DFT results

compound	symmetry	system	theory	remark	result
N in place of one Co atom 3.0 Å below the Co/Si-terminated CoSi(100) surface	-	N relaxes off the site	rev-vdW-DF2	this method missed its lab check on pure metals	E_seg (vs. equivalent site 4.3 Å deep, negative when this site is preferred) -0.47 eV
silicon carbide	F-43m	interstitial Na at the coherent twin boundary on (111), rotation-type twin, total supercell charge +1	r2SCAN	not checked against measurements	minimum segregation energy over sites in the planar fault, for the side of the polar fault on which the defect has the lower energy, negative if bound to the fault -1.281 eV
germanium	P6₃/mmc	As on Ge's site at the I3 (T2) stacking fault on (0001), charge state +1	HSE06 on r2SCAN geometries (VASP)	not checked against measurements	ΔE_seg (site adjacent to the fault plane, nearest position, negative = segregation favored) -0.004 eV
aluminum nitride	F-43m	interstitial H at the intrinsic stacking fault on (111), charge state +1	r2SCAN	not checked against measurements	minimum segregation energy over sites in the planar fault, for the side of the polar fault on which the defect has the lower energy, negative if bound to the fault 0.178 eV; minimum segregation energy over sites near the planar fault, for the side of the polar fault on which the defect has the lower energy, negative if bound to the fault 0.001 eV
P substituting for one Nb atom at a depth of 1.2 Å in Si-terminated NbSi₂(10-12)	-	P displaced from the lattice site after relaxation	rev-vdW-DF2	this method missed its lab check on pure metals; reference state: metastable, as a structure with a displaced host atom lies lower	E_seg (vs. equivalent site 4.1 Å deep, negative when this site is preferred) -1.86 eV
silver	Fm-3m	Sn on Ag's site at the top of the slip by 1/6[11-2] on (111)	PBEsol on r2SCAN geometries	not checked against measurements	ΔE_seg (site adjacent to the fault plane, nearest position, negative = segregation favored) -0.065 eV
titanium nitride	Fm-3m	Pt on Ti's site at the coherent twin boundary through the cations on (111)	r2SCAN	not checked against measurements; the reference site may not be converged; a lower structure may be missing	ΔE_seg (site adjacent to the fault plane, nearest position, negative = segregation favored) -0.971 eV; change in fault energy per 1% of sites, estimated for a dilute random solid solution -5.9 mJ/m²
GaAs	F-43m	C on As's site at the coherent twin boundary on (111), a rotation twin, charge -1	HSE06 on r2SCAN geometries (VASP)	not checked against measurements; uncertain by about 0.005 eV from the potential step across the fault	dopant segregation energy at the site closest to the fault plane, taken from the side of the polar fault with the lower dopant energy, negative values meaning segregation is favored 0.038 eV; minimum segregation energy over sites near the planar fault, for the side of the polar fault on which the defect has the lower energy, negative if bound to the fault 0.003 eV